Relaxed structures from a DFT study of Si on C's site at the Si core of the 90° Shockley partial in SiC (F-43m)

They can include metastable forms and reference structures, such as a clean host or a free molecule. Learned potentials proposed many of the starting structures, and made any amorphous part.

The defect in the dipole's cell (C287Si289), relaxed in r2SCAN:
576
Lattice="15.0888 -15.1411 0.0158 16.9147 15.1411 -0.0209 0 0 12.3218" pbc="T T T"
C 8.443 -7.896 0.015
Si 15.61 -7.254 0.005
C 15.651 -5.363 0.005
C 20.929 -5.379 0.006
Si 22.701 -4.786 0.023
Si 6.589 -4.697 0.006
Si 17.439 -4.732 0.003
C 22.756 -2.901 0.024
C 27.843 -2.919 0.007
C 17.553 -2.843 0
Si 2.857 -2.194 0.009
C 2.607 -0.305 0.029
C 14.319 -0.308 0.004
Si 0.803 0.322 0.002
C 16.287 2.215 -0.002
C 27.268 2.154 0.005
Si 18.086 2.844 -0.006
Si 29.044 2.824 -0.008
Si 12.824 2.899 0.001
C 18.154 4.735 0.001
C 23.548 4.677 0.028
C 12.865 4.765 0.006
Si 25.352 5.321 0.003
Si 14.629 5.378 0.003
Si 19.95 5.354 0.005
C 9.338 7.242 -0.003
C 14.633 7.255 0.006
C 19.962 7.252 0.002
Si 11.102 7.851 0.019
Si 16.397 7.887 0
Si 21.75 7.884 0.007
C 11.08 9.713 0.047
C 16.358 9.773 -0.004
C 21.72 9.788 -0.004
Si 12.825 10.353 0.006
Si 18.12 10.408 -0.007
C 18.018 12.297 -0.015
Si 14.466 12.905 -0.018
Si 10.921 0.492 0.147
Si 23.545 2.753 0.065
Si 24.525 -2.325 0.17
C 25.058 -0.502 0.606
Si 8.801 0.481 1.156
C 26.59 -0.496 1.316
Si 9.444 -2.674 1.405
C 13.051 -12.939 1.546
Si 14.811 -12.297 1.549
C 14.738 -10.407 1.548
C 20.027 -10.361 1.53
Si 16.505 -9.77 1.546
C 11.135 -7.902 1.547
C 16.492 -7.884 1.545
C 21.775 -7.879 1.537
Si 12.933 -7.259 1.548
Si 23.545 -7.293 1.55
Si 18.262 -7.248 1.544
C 7.51 -5.354 1.548
C 12.975 -5.355 1.549
C 18.296 -5.367 1.544
Si 9.364 -4.881 1.503
Si 20.07 -4.751 1.546
Si 14.783 -4.728 1.547
C 20.157 -2.868 1.54
Si 16.717 -2.201 1.541
Si 11.597 -2.064 1.54
C 22.177 -0.382 1.49
C 16.952 -0.315 1.527
Si 18.773 0.312 1.499
Si 30.17 0.309 1.51
C 3.254 2.232 1.531
C 13.669 2.244 1.543
C 18.965 2.2 1.529
C 8.446 2.31 1.458
Si 20.797 2.802 1.534
Si 4.974 2.912 1.514
Si 10.195 2.944 1.523
Si 15.44 2.863 1.542
C 15.501 4.745 1.543
C 20.843 4.704 1.543
C 26.245 4.659 1.539
C 10.217 4.794 1.537
Si 6.694 5.405 1.506
Si 11.987 5.38 1.545
Si 17.278 5.372 1.541
C 22.652 7.232 1.549
C 17.289 7.261 1.541
Si 13.745 7.872 1.547
Si 19.068 7.891 1.541
C 13.71 9.748 1.549
C 19.034 9.787 1.536
Si 15.458 10.394 1.537
Si 20.813 10.431 1.535
C 15.364 12.279 1.524
Si 17.1 12.929 1.524
C 16.882 14.82 1.517
Si 11.134 -9.815 1.551
Si 7.523 -7.266 1.559
C 23.542 -5.445 1.559
Si 25.291 -4.839 1.625
C 3.807 -2.811 1.556
C 14.905 -2.834 1.55
Si 21.93 -2.272 1.554
Si 26.964 -2.331 1.555
Si 5.585 -2.133 1.567
C 5.331 -0.246 1.604
C 11.828 -0.225 1.604
Si 3.472 0.347 1.562
Si 13.554 0.367 1.567
Si 26.269 2.722 1.552
Si 22.648 5.317 1.568
C 11.986 7.243 1.557
C 25.264 -2.996 1.715
C 24.385 2.105 1.657
Si 23.924 0.231 1.869
C 9.082 -0.24 2.922
C 29.275 -0.339 3.01
Si 21.347 0.269 3.02
Si 27.4 0.262 2.963
Si 7.575 2.95 3.009
C 7.577 4.804 3.039
C 15.711 -12.927 3.087
Si 17.46 -12.284 3.091
C 12.052 -10.43 3.089
C 17.393 -10.401 3.085
Si 13.835 -9.785 3.087
Si 19.147 -9.757 3.08
C 8.442 -7.896 3.098
C 13.826 -7.889 3.087
C 19.131 -7.885 3.082
Si 10.249 -7.265 3.101
Si 15.61 -7.256 3.085
Si 20.895 -7.272 3.079
C 10.276 -5.355 3.1
C 15.652 -5.366 3.086
C 20.905 -5.415 3.085
Si 22.671 -4.845 3.092
Si 12.097 -4.707 3.089
Si 17.438 -4.733 3.084
Si 6.639 -4.648 3.099
C 22.68 -3.019 3.09
C 27.845 -2.905 3.102
C 12.247 -2.803 3.133
C 17.549 -2.845 3.083
C 6.569 -2.671 3.132
Si 2.852 -2.197 3.091
Si 14.081 -2.19 3.114
Si 19.337 -2.221 3.079
C 2.616 -0.306 3.085
C 14.328 -0.302 3.119
C 19.556 -0.334 3.058
Si 0.816 0.323 3.069
Si 16.127 0.327 3.091
Si 10.871 0.359 3.099
C 11.015 2.248 3.062
C 16.295 2.216 3.08
C 21.661 2.156 3.097
C 27.243 2.16 3.065
C 5.817 2.357 3.064
Si 18.093 2.843 3.075
Si 29.032 2.814 3.06
Si 12.793 2.861 3.078
C 12.846 4.74 3.085
C 18.16 4.736 3.079
C 23.545 4.676 3.129
Si 25.352 5.319 3.088
Si 9.341 5.4 3.073
Si 14.619 5.365 3.083
Si 19.956 5.357 3.083
C 14.627 7.245 3.086
C 9.337 7.253 3.082
C 19.972 7.263 3.081
Si 11.106 7.846 3.102
Si 16.394 7.882 3.081
Si 21.765 7.9 3.086
C 11.089 9.698 3.129
C 16.355 9.769 3.077
C 21.751 9.826 3.077
Si 12.824 10.357 3.095
Si 18.117 10.406 3.074
C 18.014 12.295 3.065
Si 14.461 12.915 3.056
Si 8.459 -2.049 3.223
Si 6.007 0.506 3.216
Si 23.534 2.754 3.186
Si 24.36 -2.349 3.267
C 23.849 -0.515 3.731
Si 8.1 0.544 4.265
C 22.311 -0.502 4.405
C 26.733 -0.383 4.548
C 13.037 -12.942 4.622
Si 14.805 -12.302 4.626
C 14.734 -10.411 4.627
C 20.027 -10.36 4.628
Si 11.154 -9.794 4.634
Si 16.503 -9.774 4.626
C 11.149 -7.894 4.634
C 16.49 -7.887 4.625
C 21.777 -7.878 4.619
Si 12.94 -7.254 4.628
Si 18.26 -7.253 4.622
Si 23.546 -7.283 4.637
Si 7.544 -7.235 4.637
C 12.981 -5.356 4.626
C 18.291 -5.374 4.624
C 23.545 -5.429 4.645
C 7.547 -5.301 4.635
Si 20.064 -4.765 4.623
Si 9.365 -4.667 4.63
Si 14.787 -4.731 4.629
C 20.144 -2.891 4.622
C 3.776 -2.834 4.635
C 14.922 -2.842 4.641
Si 21.913 -2.328 4.612
Si 26.958 -2.274 4.632
Si 16.723 -2.203 4.63
Si 5.529 -2.146 4.65
C 16.956 -0.317 4.627
Si 3.408 0.338 4.645
Si 13.449 0.342 4.649
Si 18.754 0.317 4.606
Si 30.149 0.306 4.569
C 3.249 2.232 4.62
C 13.64 2.224 4.621
C 18.955 2.207 4.619
C 8.431 2.346 4.557
Si 15.427 2.848 4.618
Si 20.78 2.82 4.622
Si 26.34 2.803 4.638
Si 4.974 2.913 4.617
Si 10.192 2.91 4.601
C 15.493 4.735 4.622
C 20.841 4.72 4.628
C 26.281 4.705 4.623
C 10.214 4.773 4.61
Si 22.648 5.34 4.649
Si 6.696 5.403 4.591
Si 11.983 5.373 4.627
Si 17.274 5.365 4.62
C 11.985 7.237 4.639
C 17.286 7.255 4.621
C 22.663 7.259 4.631
Si 13.745 7.867 4.628
Si 19.065 7.885 4.621
C 13.713 9.741 4.628
C 19.028 9.778 4.615
Si 15.458 10.395 4.616
Si 20.804 10.42 4.617
C 15.363 12.284 4.602
Si 17.101 12.931 4.602
C 16.882 14.823 4.582
Si 25.3 -4.827 4.684
C 25.278 -2.976 4.74
C 9.401 -2.731 4.694
Si 11.31 -2.145 4.659
C 5.151 -0.279 4.682
C 11.587 -0.263 4.698
C 24.558 2.139 4.742
Si 24.99 0.257 4.954
C 7.818 -0.277 5.969
Si 21.521 0.26 6.05
Si 8.318 -2.135 6.134
C 19.645 -0.337 6.105
C 29.357 -0.342 6.124
Si 27.566 0.261 6.081
C 21.694 2.159 6.139
C 5.869 2.262 6.143
Si 7.581 2.948 6.105
C 7.574 4.8 6.13
Si 9.342 5.391 6.149
C 18.014 12.297 6.149
Si 14.465 12.905 6.142
C 15.705 -12.927 6.168
Si 17.453 -12.283 6.169
C 12.058 -10.424 6.173
C 17.393 -10.396 6.166
Si 13.838 -9.782 6.17
Si 19.145 -9.739 6.159
C 8.445 -7.882 6.178
C 13.828 -7.886 6.168
C 19.137 -7.867 6.161
Si 15.612 -7.256 6.167
Si 20.906 -7.251 6.16
Si 10.246 -7.246 6.167
C 15.653 -5.366 6.169
C 20.93 -5.379 6.166
C 10.277 -5.332 6.155
Si 22.702 -4.786 6.183
Si 6.596 -4.691 6.176
Si 12.096 -4.716 6.164
Si 17.44 -4.733 6.166
C 22.758 -2.901 6.185
C 27.842 -2.919 6.168
C 6.514 -2.799 6.176
C 12.206 -2.823 6.166
C 17.556 -2.845 6.167
Si 2.853 -2.196 6.176
Si 14.048 -2.197 6.168
Si 19.35 -2.22 6.156
C 2.602 -0.307 6.19
C 14.303 -0.313 6.168
Si 0.801 0.321 6.163
Si 16.102 0.324 6.155
Si 6.041 0.367 6.176
C 16.282 2.213 6.16
C 27.268 2.154 6.166
C 11.071 2.35 6.154
Si 18.083 2.844 6.156
Si 23.547 2.756 6.227
Si 29.044 2.824 6.155
Si 12.825 2.9 6.161
C 18.154 4.734 6.162
C 23.551 4.683 6.19
C 12.867 4.765 6.167
Si 25.353 5.33 6.166
Si 14.629 5.378 6.164
Si 19.951 5.355 6.166
C 9.338 7.244 6.159
C 14.634 7.255 6.167
C 19.965 7.254 6.164
Si 11.102 7.852 6.181
Si 16.397 7.887 6.161
Si 21.754 7.889 6.168
C 11.08 9.714 6.208
C 16.357 9.773 6.157
C 21.726 9.791 6.158
Si 12.824 10.353 6.167
Si 18.119 10.408 6.155
Si 24.526 -2.325 6.331
Si 10.917 0.504 6.3
C 25.059 -0.501 6.767
Si 8.813 0.515 7.325
C 26.591 -0.496 7.477
C 9.415 -2.733 7.616
C 8.445 2.328 7.625
C 13.051 -12.941 7.706
Si 14.811 -12.298 7.709
C 14.739 -10.409 7.708
C 20.026 -10.36 7.688
Si 11.135 -9.81 7.712
Si 16.506 -9.771 7.706
C 11.135 -7.892 7.707
C 16.495 -7.886 7.705
C 21.773 -7.875 7.698
Si 12.934 -7.256 7.708
Si 23.545 -7.291 7.711
Si 7.546 -7.23 7.721
Si 18.264 -7.249 7.703
C 12.973 -5.354 7.709
C 18.299 -5.369 7.704
C 23.543 -5.444 7.72
C 7.55 -5.295 7.71
Si 20.073 -4.752 7.706
Si 9.371 -4.663 7.672
Si 14.779 -4.731 7.708
C 20.162 -2.868 7.701
C 3.809 -2.811 7.716
C 14.892 -2.837 7.71
Si 21.933 -2.272 7.715
Si 26.964 -2.331 7.716
Si 11.347 -2.151 7.691
Si 16.71 -2.203 7.701
Si 5.594 -2.141 7.73
C 22.179 -0.381 7.651
C 16.945 -0.317 7.689
Si 3.466 0.346 7.719
Si 13.505 0.329 7.722
Si 18.77 0.312 7.66
Si 30.168 0.308 7.67
C 3.253 2.232 7.691
C 13.649 2.22 7.703
C 18.965 2.201 7.69
Si 26.27 2.725 7.713
Si 20.798 2.806 7.695
Si 4.973 2.912 7.672
Si 15.427 2.85 7.702
Si 10.199 2.95 7.686
C 15.495 4.737 7.704
C 20.848 4.711 7.704
C 26.246 4.665 7.7
C 10.218 4.798 7.7
Si 22.655 5.33 7.729
Si 6.691 5.412 7.667
Si 11.988 5.381 7.706
Si 17.275 5.368 7.702
C 11.987 7.243 7.718
C 17.288 7.259 7.702
C 22.667 7.254 7.711
Si 13.745 7.872 7.708
Si 19.068 7.891 7.702
C 13.709 9.748 7.71
C 19.035 9.787 7.697
Si 15.456 10.393 7.697
Si 20.814 10.433 7.697
C 15.36 12.278 7.684
Si 17.094 12.929 7.683
C 16.878 14.82 7.677
Si 25.291 -4.839 7.786
C 5.318 -0.253 7.766
C 11.759 -0.297 7.754
C 24.387 2.107 7.818
C 25.264 -2.996 7.876
Si 23.925 0.232 8.031
C 9.091 -0.266 9.05
Si 27.4 0.261 9.124
C 15.71 -12.927 9.247
Si 17.458 -12.283 9.249
C 12.055 -10.434 9.244
C 17.393 -10.4 9.246
Si 13.836 -9.786 9.246
Si 19.146 -9.755 9.239
C 13.829 -7.891 9.244
C 19.132 -7.884 9.243
Si 15.612 -7.258 9.244
Si 20.895 -7.27 9.241
Si 10.242 -7.239 9.243
C 15.655 -5.368 9.243
C 20.906 -5.414 9.246
C 10.263 -5.309 9.231
Si 12.087 -4.706 9.248
Si 17.44 -4.735 9.243
C 17.553 -2.847 9.237
Si 2.841 -2.197 9.242
Si 19.339 -2.222 9.236
Si 8.607 -2.099 9.159
C 2.607 -0.305 9.241
C 19.556 -0.334 9.217
C 29.274 -0.339 9.171
Si 0.811 0.323 9.228
Si 16.113 0.325 9.247
Si 21.348 0.27 9.179
C 11.015 2.239 9.222
C 16.289 2.213 9.24
C 27.243 2.159 9.225
C 5.812 2.366 9.223
Si 18.09 2.842 9.235
Si 29.033 2.812 9.218
Si 12.791 2.855 9.238
Si 7.569 2.965 9.167
C 12.846 4.735 9.245
C 18.16 4.736 9.24
C 7.574 4.814 9.199
Si 25.354 5.326 9.247
Si 9.34 5.403 9.234
Si 14.617 5.362 9.243
Si 19.957 5.359 9.244
C 14.626 7.243 9.246
C 9.337 7.255 9.243
C 19.975 7.265 9.241
Si 16.392 7.881 9.242
Si 21.769 7.906 9.247
C 16.353 9.768 9.237
C 21.757 9.831 9.237
Si 18.115 10.405 9.234
C 18.007 12.294 9.221
Si 14.459 12.914 9.217
C 8.444 -7.885 9.257
Si 22.672 -4.845 9.253
Si 6.647 -4.633 9.255
C 22.681 -3.019 9.251
C 27.845 -2.906 9.264
C 12.175 -2.807 9.259
C 6.63 -2.664 9.251
Si 14.039 -2.191 9.251
C 14.305 -0.307 9.274
Si 10.867 0.349 9.257
C 21.663 2.158 9.257
Si 23.535 2.757 9.346
C 23.547 4.681 9.29
Si 11.106 7.847 9.263
C 11.089 9.699 9.291
Si 12.824 10.356 9.256
Si 24.361 -2.349 9.428
Si 5.994 0.514 9.359
C 23.849 -0.515 9.892
Si 8.086 0.551 10.373
C 22.311 -0.502 10.565
C 9.394 -2.738 10.73
C 26.734 -0.383 10.709
Si 30.149 0.306 10.73
C 8.433 2.345 10.696
C 16.882 14.823 10.743
C 13.036 -12.943 10.782
Si 14.805 -12.302 10.787
C 14.734 -10.411 10.788
C 20.024 -10.355 10.788
Si 11.156 -9.798 10.782
Si 16.503 -9.774 10.787
C 11.152 -7.902 10.769
C 16.49 -7.887 10.786
C 21.776 -7.876 10.782
Si 12.941 -7.256 10.782
Si 18.26 -7.253 10.783
Si 23.546 -7.282 10.799
Si 7.543 -7.236 10.799
C 12.983 -5.357 10.779
C 18.291 -5.374 10.785
C 23.544 -5.428 10.806
C 7.546 -5.302 10.794
Si 20.064 -4.765 10.784
Si 25.3 -4.827 10.845
Si 9.363 -4.672 10.78
Si 14.788 -4.731 10.781
C 20.144 -2.891 10.782
C 3.768 -2.832 10.772
C 14.923 -2.842 10.771
Si 21.913 -2.328 10.773
Si 26.959 -2.274 10.793
Si 11.31 -2.15 10.814
Si 16.723 -2.203 10.775
Si 5.516 -2.141 10.767
C 5.14 -0.272 10.825
C 16.954 -0.317 10.78
Si 3.4 0.341 10.798
Si 13.447 0.341 10.812
Si 18.753 0.317 10.763
C 3.244 2.234 10.779
C 13.639 2.223 10.783
C 18.955 2.206 10.778
Si 15.426 2.848 10.779
Si 20.779 2.82 10.782
Si 26.34 2.802 10.797
Si 4.967 2.922 10.774
Si 10.193 2.906 10.758
C 15.493 4.735 10.783
C 20.841 4.72 10.788
C 26.281 4.704 10.781
C 10.215 4.771 10.77
Si 22.648 5.339 10.81
Si 6.695 5.405 10.754
Si 11.982 5.372 10.787
Si 17.274 5.365 10.781
C 11.985 7.236 10.799
C 17.286 7.254 10.781
C 22.663 7.258 10.792
Si 13.745 7.866 10.788
Si 19.065 7.885 10.781
C 13.713 9.74 10.789
C 19.027 9.778 10.774
Si 15.457 10.395 10.777
Si 20.802 10.421 10.773
C 15.362 12.284 10.763
Si 17.1 12.931 10.761
C 25.278 -2.976 10.901
C 11.584 -0.268 10.86
C 24.558 2.139 10.902
Si 24.99 0.257 11.115
Si 8.154 -2.039 12.056
C 7.773 -0.207 12.064
Si 21.52 0.259 12.209
Si 27.566 0.26 12.242
C 15.704 -12.927 12.33
Si 17.452 -12.283 12.331
C 12.056 -10.423 12.33
C 17.392 -10.396 12.328
Si 13.837 -9.782 12.33
Si 19.145 -9.738 12.322
C 13.826 -7.886 12.327
C 19.136 -7.866 12.324
Si 10.257 -7.283 12.304
Si 20.906 -7.252 12.323
C 10.298 -5.398 12.275
Si 12.108 -4.723 12.322
C 6.444 -2.799 12.292
C 12.28 -2.822 12.296
Si 14.09 -2.198 12.305
Si 19.348 -2.219 12.314
C 19.644 -0.337 12.263
C 29.358 -0.342 12.287
Si 16.112 0.327 12.312
Si 6.016 0.393 12.317
C 21.693 2.156 12.299
C 5.858 2.277 12.298
C 11.068 2.342 12.314
Si 7.583 2.937 12.259
C 7.575 4.793 12.288
Si 9.342 5.388 12.308
